Simulation summary

pristine monoclinic HfO2(001), C atom (bonded to 3 C, and to Hf of the surface) of intact adsorbed Ru(EtCp)2, adsorbed at an areal density of 0.95/nm² by HSE06 ΔSCF on r2SCAN+rVV10 geometries (remark: its lab check passed, but had no case like this; the surface is metastable, as it has a lower form; partly dissociated, with a bond stretched by over 18%; a bond of the surface opens; less sure, as electrons probably drifted into a level that the hole pulls down) → core-level C 1s binding energy (from the vacuum level of the adsorbate-free surface, calibrated to one measured line) 289.96 eV
α-cristobalite SiO2(101) with 4.9 Q³ silanols/nm², C atom (in C4H10InO3; bonded to 2 H, C and In) of the adsorbed product of the step O-InEt2* + O3 → O-InEt(OOOEt)* (earlier: InEt3 binds at O-H and loses Et as C2H6), adsorbed at an areal density of 0.61/nm² by HSE06 ΔSCF on r2SCAN+rVV10 geometries (remark: its lab check passed, but had no case like this; the product may have lower forms) → core-level C 1s binding energy (from the vacuum level of the adsorbate-free surface, calibrated to one measured line) 290.03 eV